Compound & Space group & System & Functional & Result & lab value \\
\hline
FeCr2O4 & Fd-3m & - & DFT (PBEsol) & a 8.270 angstrom; mass density 5.257 g/cm3; mean NN distance 1.956 angstrom; minimum first-shell distance around Fe 1.947 angstrom; longest Fe bond length in the first coordination shell 1.947 angstrom & a = 8.378 Å (spinel, powder, crystallite size 80 nm, X-ray diffraction), density = 5000 kg/m³ \\
TiSi6C7 & R3m & -1.5% uniaxial strain along [0001] & DFT (PBEsol) & a 3.110 angstrom; lattice parameter c 53.03 angstrom; mass density 3.369 g/cm3; mean NN distance 1.883 angstrom; minimum first-shell distance around C 1.860 angstrom; longest C bond length in the first coordination shell 2.029 angstrom & - \\
HgBiO2 & P4mm & at 4 GPa & DFT (PBE) & a 3.954 angstrom; lattice parameter c 4.433 angstrom; mass density 10.58 g/cm3; mean NN distance 2.284 angstrom; minimum first-shell distance around Hg 2.403 angstrom; longest Hg bond length in the first coordination shell 2.403 angstrom & - \\
Y$_2$CdSe$_4$ & Fd$\bar{3}$m & 2 GPa & DFT (LDA) & a 11.37 angstrom; mass density 5.481 g/cm3; mean NN distance 2.630 angstrom; minimum first-shell distance around Y 2.781 angstrom; longest Y bond length in the first coordination shell 2.781 angstrom; volume strain ε$_V$ -2.872 % & Y2CdSe4 (spinel, Fd-3m) at ambient pressure: a = 11.65 Å \\